crystal	symmetry	theory	remark	result	experimental value
SnHf2Se4Te2	C2/m	LDA	doubtful: it includes the strain energy of another functional's geometry	heat of formation -0.78 eV atom⁻¹	-
La5Sb3	P6_3/mcm	PBEsol	-	unit-cell parameter a 9.445 angstrom; c lattice constant 6.538 angstrom; calculated density 6.969 g/cc; average nearest-neighbor distance ⟨d_NN⟩ 3.216 angstrom	a = 9.42, c = 6.62 Å (D8_8)